DFT results

| formula | case | method | remark | quadrupole coupling C_Q of ¹⁷O [MHz] | field-gradient asymmetry η |
|---|---|---|---|---|---|
| InGaZnO4 (amorphous) | O atom (of a hydroxyl; neighbours Ga at 2.00 Å (which has 5 O), Zn at 2.04 Å (5 O), In at 2.31 Å (5 O); H at 0.972 Å; 0.97 Å from the defect) at interstitial H (charge -1; as a hydroxyl; nearest metals Ga at 2.3 Å, Ga at 2.4 Å, Zn at 2.4 Å, In at 2.6 Å and Zn at 2.7 Å) | HSE06 on r²SCAN geometries | such values missed their lab check; a learned potential made the glass; it may ionize in a larger cell; metals trap two of the electrons, and in HSE06 such forms are almost never as stable as charge +1; includes a lasting rearrangement of the glass | -6.59 | 0.30 |